Calculated properties

- OH-terminated α-cristobalite SiO<sub>2</sub>(101) (4.9 single silanols/nm²), etch step (*O)3Si(OH) + HF(g) + HF(g) → (*O)2SiF(OH) + *OH + HF(g) (HF breaking the Si-O back bond, with a second HF as the proton's relay), surface unit cell of 1.63 nm²: RPBE//r2SCAN+rVV10 (remark: not checked against measurements) co-adsorption energy of both molecules before reaction (negative if bound) -0.78 eV, reaction energy (from the separated reactants to the separated products) 0.64 eV, reaction energy (from the separated reactants to the separated products, at the best site found) -0.09 eV, reaction energy (from the separated reactants to the adsorbed products, before desorption) 0.34 eV